When Zn2InSe4 in I-4 is calculated with r²SCAN+rVV10, the density ρ is 5.38 g/cm^3, the formation energy ΔEcp relative to the most competing phases is 138 meV per atom, the atomisation energy per atom is 2.99 eV/atom and the D(EF) is 0.60 per eV per atom.
We ran r²SCAN+rVV10 on YAlSe3 in Pm and found that its density ρ is 4.22 g/cm^3, its formation energy ΔEcp relative to the most competing phases is 25 meV per atom and its atomisation energy per atom is 4.80 eV/atom.
We ran r²SCAN+U on BaW2O6 in C2/m and found that its density ρ is 7.08 g/cm^3 and its formation energy ΔEcp relative to the most competing phases is 68 meV per atom.
We ran r2SCAN on L12-ordered Mn3Ir and found that its density ρ is 10.66 g/cm^3, its formation energy ΔEcp relative to the most competing phases is -57 meV per atom, its atomisation energy per atom is 4.57 eV/atom and its D(EF) is 0.37 per eV per atom. When it is measured, the density is 11070 kg/m³, or 11.07 g/cm³ (L12 (AuCu3 type)).